Computed values

Task: estimate the r2SCAN on HSE06 geometries result for Mn on Ga's site next to a vacancy of Ga in wurtzite GaN [P63mc] (charge +1, spin 2, about C1 symmetry, nucleus: Ga with 4 N at 1.93 to 1.94 Å, 4.53 Å from the atom with the most spin) (remark: a state with opposed spins is lower; the ground state is unsure; the isotropic part lacks core polarization; in a test radical the isotropic part was over 25% off the all-electron value).
Answer: Fermi contact term for ⁶⁹Ga -25.8 MHz and axial hyperfine coupling constant b of ⁶⁹Ga (with A∥ = a + 2b) -0.26 MHz